DFT results

* intermetallic WMnCo2 (P21/m): r2SCAN largest atomic magnetic moment 3.19 μB, saturation magnetisation μ_0M_s 0.00 T, unsigned degree of spin polarisation at EF 0.00 %, magnetic energy difference ΔE = E_other − EFM (lowest-energy other order) -27 meV per magnetic atom
* intermetallic Ca2CuIn (Pmmn): r2SCAN atomic volume 27.3 Å3/atom
* BrF5 (P-1): diffusion Monte Carlo on cohesion (with LDA's fixed nodes, against r2SCAN+rVV10) diffusion Monte Carlo correction to the cohesive energy -0.30 eV/atom
* intermetallic Sc3Ni5Cu7Cd3 (Amm2): r2SCAN+rVV10 E_form -0.10 eV/atom
* NaSr6Ni3O12 (R32): r2SCAN (remark: the magnetic order is undecided) largest atomic magnetic moment 1.89 μB, saturation magnetisation μ_0M_s 0.12 T, magnetic energy difference ΔE = E_other − EFM (lowest-energy other order) -1 meV per magnetic atom
* nickel titanium vanadium nitride NiTi2V2N3 (P21/m): r2SCAN atomic volume 10.0 Å3/atom
* CoAl3O6 (R3): r2SCAN density 4.60 g/cc, ΔE vs. competing phases 24 meV atom⁻¹, atomization energy per atom 6.04 eV/atom
* calcium fluoride CaF2 (P63/m): r2SCAN calculated minimum direct band gap 7.39 eV; vs expt.: CaF2 (fluorite, Fm-3m): smallest direct gap 11.7 eV (single crystal, Γ15-Γ1 interband transition, above exciton peak, reflection spectra)
* intermetallic ScTa3 (P4/nmm): r2SCAN atomic volume 19.7 Å3/atom
* Sc6V6C2NH (Ima2), double counting: fixed, bands: pbesol, kelvin: 600: PBEsol+DMFT at 600 K with a fixed double counting minimum of the magnetic-ion character at the VBM and at the CBM (DMFT, 0 if gapless or if the gap is set by a wide band) 0.00 %
* SiBPO6 (Fdd2): r2SCAN0 magnetic moment 0.00 Bohr magnetons per atom
* SrFe8Sc4V2O24 (P-3m1): r2SCAN+U elastic shear modulus 61 GPa, Young's modulus 163 GPa